Calculated properties

HN(CH3)2 adsorbed on Al-terminated NiAl(100)
functional: optB88-vdW//rev-vdW-DF2
remark: the same calculation in rev-vdW-DF2 missed its lab check on binding energies
adsorption free energy in the harmonic approximation at 200 °C and 10 Pa: -0.13 eV
adsorption free energy in the harmonic approximation at 300 °C and 10 Pa: 0.12 eV
adsorption free energy in the harmonic approximation at 400 °C and 10 Pa: 0.37 eV

gallium zinc oxide (amorphous, 5 Ga per 1 Zn), O atom (bonded to 3 Ga at 1.84 to 1.89 Å), defect-free, melt-quenched sample 6
functional: r²SCAN with semicore states
remark: such values missed their lab check; a learned potential made the glass
¹⁷O NMR quadrupolar coupling parameter C_Q: 6.14 MHz

CH<sub>2</sub>NH<sub>2</sub>(ads) → CH<sub>2</sub>NH(ads) + H(ads) on Al/Cu-terminated η2-CuAl(001) in the b < c < a axis setting
functional: optB88-vdW//rev-vdW-DF2
remark: not checked against measurements
reaction energy relative to isolated adsorbed species, without coadsorbate interactions: 0.07 eV

zinc(II) oxide (P6<sub>3</sub>mc, no. 186), tin on the zinc sublattice at a threading screw dislocation with b = [0001], b = [0001], u = [0001], lowest-energy core of those found, linear defect density 1/(10.4 Å)
functional: HSE06 on r²SCAN geometries
remark: the same calculation in r2SCAN missed its lab check in Si; the core shifts or is rebuilt, so it depends on the defects' spacing
binding energy to the dislocation (positive = attractive) at a Fermi level 0.39 eV above the VBM: 1.14 eV
binding energy to the dislocation (positive = attractive) at a Fermi level 2.42 eV above the VBM: 1.76 eV

antiparallel bilayer of GaSe-type InS on ZrSe<sub>2</sub> in AbC BaaB stacking, stacking notation starts at the bottom, capitals mark anions, common in-plane lattice imposed on the layers
functional: rev-vdW-DF2
remark: not checked against measurements
out-of-plane potential difference (top minus bottom, in vacuum): -86.8 mV
interlayer shear mode of rigid layers: 12.3 cm-1
rigid-layer breathing mode frequency: 28.2 cm-1

Cl elimination from adsorbed SiCl<sub>4</sub> to adsorbed SiCl<sub>3</sub> on Si-terminated TaSi<sub>2</sub>(10-12) already carrying 7.9 Cl/nm², supercell area of 1.53 nm²
functional: harmonic transition-state theory on RPBE//rev-vdW-DF2
remark: the surface itself rearranges; the layer rearranges into a lower form than its reference; the layer has a lower arrangement that the search missed; the barrier may be too high, as the path starts above the reactants' lowest state; counts from the reactant's rearranged layer; the top may be too high, as its layer is in a higher form than the reactant's; may include a further rebuilding of the surface; DFT didn't follow the whole path; may be too fast, as any rise to the separated fragments isn't counted; the reactant is unbound in this method, so this means little
base-10 logarithm of the forward reaction rate constant in s⁻¹ at 200 °C: -22.5
base-10 logarithm of the forward reaction rate constant in s⁻¹ at 300 °C: -16.5
base-10 logarithm of the forward reaction rate constant in s⁻¹ at 400 °C: -12.3

4H-SiC (P63mc), C on Si's site next to O on C's site, 4H polytype, charge +1, spin 1/2, on the hexagonal site of C and the quasi-cubic site of Si, about Cs symmetry, nucleus: C with 3 C at 1.56 to 1.57 Å, part of the defect and with the most spin
functional: DFT-HSE06
¹³C Fermi contact term a: 107 MHz
b(¹³C) (where A∥ = a + 2b): 61.5 MHz
Voronoi spin population of the atom: 0.583 electrons
spin-up minus spin-down s occupation in the atom's PAW sphere: 0.027 electrons
l = 1 component of the spin population in the atom's PAW sphere: 0.334 electrons

a-SiO<sub>2</sub> with 4.1 surface OH sites per nm², band of the rock of CH3 bonded to C (mixed with the rock of CH3 bonded to N; one mode per cell) at the reacting site after the step (O)2Hf(NEtMe)2* + H2O → (O)2Hf(NEtMe)(OH)* + HNEtMe (earlier: Hf(NEtMe)4 binds at O-H and loses NEtMe as HNEtMe, then the grafted group loses NEtMe as HNEtMe to another O-H), 1.5 nm² surface cell
functional: r²SCAN+rVV10
remark: not checked against measurements; one small patch, and a learned potential made the glass; the product may have lower forms
infrared band strength per cell for out-of-plane polarisation: 1.9 km/mol

Pmc21 MgZnO<sub>2</sub> doped with 1.3×10^21 cm^-3 Si on Mg sites (6.25% substitution), ordered alloy, periodically repeated neutral dopants, lattice constants fixed at the undoped r2SCAN values, no SOC
functional: LAK on r²SCAN geometries
remark: not checked against measurements
E<sub>F</sub> − E<sub>C</sub> (rigid-band approximation, undoped host at the same electron concentration): 1.553 eV
electronic density of states at E<sub>F</sub> from the undoped band structure, rigidly filled with the same number of conduction electrons: 3.4e+21 per eV per cm³

(100) AgCl, reaction Ag* + Cl* + CH3OH(g) → Ag vacancy + Ag(OCH3)(g) + HCl(g) at a top Ag atom (originally bonded to 4 Cl), 1.81 nm² supercell
functional: ωB97M-V//r²SCAN+rVV10
remark: r2SCAN+rVV10 missed its lab check on which materials etch; the whole slab distorted, so it may not be the real surface
ΔE<sub>rxn</sub> per atom removed (overall reaction): 4.82 eV

indium(III) phosphide, vacancy-Si pair (VIn–SiIn), lowest-energy configuration for each charge state
functional: DFT-r2SCAN
lowest principal value of the defect elastic dipole, q = -1, Fermi energy at the valence-band maximum (expansion positive): -18.5 eV
intermediate principal value of the elastic dipole tensor (positive = expansive) for charge state -1, Fermi level at the VBM: -14.1 eV
elastic dipole tensor, max. principal value (q = -1, E<sub>F</sub> at VBM, > 0 for expansion): -11.4 eV

bare amorphous InGaZnO4, N atom (in C2H6N; bonded to 2 C, and to Ga and In of the surface) of the adsorbed product of the step Hf(NMe2)3* → Hf(NMe2)2* + NMe2* (earlier: Hf(NMe2)4 dissociates at its bond to NMe2), coverage 0.86 per nm²
functional: r²SCAN ΔSCF on r²SCAN+rVV10 geometries
remark: not checked against measurements; one small patch, and a learned potential made the glass; the product may have lower forms
N 1s BE shift from N attached to 2 C and one Hf in TDMAHf vapor: 1.98 eV
initial-state contribution to the N 1s core-level shift relative to N bonded to 2 C and Hf in gas-phase Hf(NMe2)4: 3.19 eV
final-state relaxation part of the N 1s chemical shift relative to N bonded to 2 C and one Hf in an isolated Hf(NMe2)4 molecule: -1.21 eV

SiH<sub>4</sub>(ad) → SiH<sub>3</sub>(ad) + H(ad) on RuSi(110) (CsCl prototype, Ru/Si-terminated) with PF<sub>3</sub> precoverage 3.1 nm⁻², supercell area of 0.97 nm²
functional: harmonic transition-state theory on RPBE//rev-vdW-DF2
base-10 logarithm of the forward reaction rate constant in s⁻¹ at 200 °C: 10.2
base-10 logarithm of the forward reaction rate constant in s⁻¹ at 300 °C: 10.7
base-10 logarithm of the forward reaction rate constant in s⁻¹ at 400 °C: 11.1
base-10 logarithm of the per-site reverse rate constant in s⁻¹ at 300 °C and unit coverages: 9.7
log10 of the reactive uptake coefficient at 300 °C, excluding site blocking by the layer: -1.7

interstitial O near the interface of amorphous HfO2 on amorphous InGaZnO4, 0.7 Å into the amorphous InGaZnO4 from interface 2, bonded to 1 Hf + 1 In + 1 O at charge +1, bonded to 2 Hf + 1 In at charge -2
functional: HISS
remark: one site in one model; the same calculation in HSE06 missed its lab check
(+1/0) charge transition level above the VBM of amorphous InGaZnO<sub>4</sub>: 2.04 eV

alpha-GeSe (Pnma), Te on Se's site, with the pure elements as reservoirs
functional: DFT-HSE06
remark: not checked against measurements
E<sub>form</sub> (E<sub>F</sub> at midgap): 0.49 eV
stable charge state q at midgap E<sub>F</sub>: 0.00 e
E<sub>f</sub>(q = 0, E<sub>F</sub> = E<sub>VBM</sub>): 0.49 eV

TiN(111)/Hf<sub>0.5</sub>Zr<sub>0.5</sub>O<sub>2</sub> (orthorhombic)/TiN(111) + 5.6 O/nm², Ti atom (bonded to 3 N at 2.05 to 2.09 Å and 3 O at 2.13 to 2.18 Å; bonded to the added O; in the electrode's outer plane that the polarization points towards) at interstitial O (1.2 Å outside the electrode's outer plane that the polarization points towards) in a stack
functional: DFT-r2SCAN
remark: one small model of the interface; the oxide has a head-to-head domain wall; includes a wider rearrangement of the stack; atoms move off their sites
ground-state QTAIM charge of Ti: 1.78 e

ScAl (Pm-3m, no. 221), self-supporting film (orientation (100), thickness 0.51 nm), 3 atomic planes, both outermost planes Al, competing magnetic configuration, max. site moment 0.09 μ_B, summed moment 0.09 μ_B
functional: DFT-r2SCAN
E − E(nonmagnetic) per 3-atom cell: -0.003 eV

amorphous In-Ga-Zn oxide (In:Ga:Zn = 3:1:1), O atom (of a hydroxyl; neighbours In at 2.18 Å (which has 6 O), In at 2.23 Å (5 O), In at 2.32 Å (5 O); H at 0.998 Å; 1.0 Å from the defect) at interstitial H (charge +1; as a hydroxyl; nearest metals In at 2.6 Å, Ga at 2.7 Å, In at 2.7 Å, In at 2.9 Å and In at 3.0 Å)
functional: DFT-r2SCAN
remark: such values missed their lab check; a learned potential made the glass
¹⁷O NMR quadrupolar coupling parameter C_Q: -4.85 MHz
electric field gradient asymmetry parameter: 0.62

near-interfacial V_O in an amorphous HfO<sub>2</sub>/Al<sub>2</sub>O<sub>3</sub> bilayer, both layers amorphous, site in the amorphous HfO<sub>2</sub> film, 0.9 Å off interface 1, bonds to 1 aluminum and 2 hafnium
functional: DFT-HSE06
remark: one site in one model; the defect moves or rebonds away from this site; not converged with the cell's size; a lower structure may be missing; this method missed its lab check; includes rebonding
mass-weighted displacement ΔQ between charge states +2 and 0: 24.3 amu^½ Å

CO/CoAl(110) adsorption system (Al/Co-terminated, 5.5 AlCl/nm² preadsorbed), supercell area of 0.91 nm²
functional: rev-vdW-DF2
remark: this method missed its lab check on clean surfaces
binding energy to the surface (negative if bound): -2.26 eV
E<sub>ads</sub> − E<sub>ads</sub>(clean surface), positive if weaker: 0.04 eV

gaseous SnCl2(CO), name: carbonyldichlorotin
functional: binary-encounter-Bethe (BEB) theory on G0W0 levels//ωB97X-D3(BJ)
remark: not checked against measurements
σ<sub>ion</sub> (total, electron impact, 70 eV): 14.1 Å²
σ<sub>ion</sub> (total, electron impact, 100 eV): 13.4 Å²
σ<sub>ion</sub> (total, electron impact, 200 eV): 10.3 Å²
σ<sub>ion</sub> (total, electron impact, 500 eV): 5.88 Å²
σ<sub>ion</sub> (total, electron impact, 1000 eV): 3.53 Å²

(0001) surface of β-Si<sub>3</sub>N<sub>4</sub> bearing 6.0 NH<sub>2</sub> and 6.0 NH per square nanometer, band of the antisymmetric N-H stretch of weakly hydrogen-bonded NH2 bonded to Si (3 modes per cell) at the reacting site before the step N-H* + Ru(EtCp)(dmpd) → N-Ru(EtCp)* + Hdmpd (dmpd = 2,4-dimethylpentadienyl), 1.5 nm² surface cell
functional: r²SCAN+rVV10
remark: not checked against measurements
infrared band strength per cell for out-of-plane polarisation: 11 km/mol

amorphous indium gallium zinc oxide with an atomic ratio of In:Ga:Zn = 2:1:3, O atom (neighbours Zn at 1.92 Å (which has 4 O), In at 2.04 Å (5 O), In at 2.06 Å (6 O)), defect-free, melt-quenched sample 1, broadened by 1 eV, energy scale aligned to the experimental peak of ZnO
functional: LAK with a full core hole on r²SCAN geometries
remark: not checked against measurements; a learned potential made the glass
O K-edge XANES peak height (absolute cross section, peak 1 of 3): 0.66 Mb
maximum cross-section σ<sub>max</sub> of O K-edge absorption peak 2 of 3: 0.66 Mb
O K-edge NEXAFS cross section at the 3rd of 3 maxima: 0.91 Mb

hafnium zirconate (Pc, no. 7), F-C pair (FO–CO), polar orthorhombic phase, Hf and Zr in alternate (001) planes, charge -2, spin 1/2, on the O site with 1 Hf and 2 Zr at a mean 2.11 Å and the O site with 2 Hf and 2 Zr at a mean 2.19 Å, about C1 symmetry, nucleus: Hf with 7 O at 2.03 to 2.26 Å, 3.38 Å from the atom with the most spin
functional: DD-PBE0 on HSE06 geometries
remark: hardly checked against measurements for such a metal; the isotropic part lacks core polarization
¹⁷⁷Hf isotropic hyperfine parameter a<sub>iso</sub>: 30.1 MHz
dipolar ¹⁷⁷Hf hyperfine coupling constant T (A∥ = a<sub>iso</sub> + 2T): -0.88 MHz